First-principles data

DFT-PBEsol predicts that the Ta-W-Mo compound Ta<sub>5</sub>W<sub>6</sub>Mo in #71 has a lowest optical phonon at the zone centre (negative if imaginary) of 120.2 cm⁻¹. MACE-MPA-0 (machine-learned potential) gives a (11-20) slab of Ru-Rh-Ni compound Ru<sub>4</sub>Rh<sub>3</sub>Ni in #187 (5.4 Å thin film) a surface energy of 2.76 J/m2.